Task: estimate the DSH result for ZrZn₂O₄ (Pbam, orthorhombic).
Answer: theoretical bandgap 5.5 eV